First-principles data

crystal; symmetry; case; lab value; theory; magnetic moment per atom [μB/atom]
AsPu; Fm-3m, no. 225; -; saturation moment per atom 0.335 μB; PBEsol; 2.48
CoIr10Ni; Cm, no. 8; -; -; MS1; 0.23
FeMn4Ni4Pt(110) slab; P4mm, no. 99; d_slab = 6.1 Å; -; r2SCAN; 2.26
FeGa2Se4; I-42m, no. 121; -; -; HSE06; 0.57
Ca3Ni2O6; I4/mmm, no. 139; -; -; HSE06; 0.18
Co2Pd2Ni; R3m; -; -; r2SCAN; 1.00
Ni6PdPt2(100) slab; P42/mnm, no. 136; d_slab = 11.5 Å; -; r2SCAN; 0.69
AlCo2Mo(110) slab; Fm-3m, no. 225; d_slab = 10.3 Å; -; HSE06; 0.73
Co5IrV6; Immm, no. 71; -; -; HSE06; 1.00
EuIn4; -; (110) thin film, ~9 Å thick, outermost In replaced by Sn; -; r2SCAN; 1.40
CoNi5; P2/m; (001) surface, 6.0 Å film; -; vdW-DF-cx; 0.84
Cu3Ni2; C2/m, no. 12; -; -; PBEsol; 0.06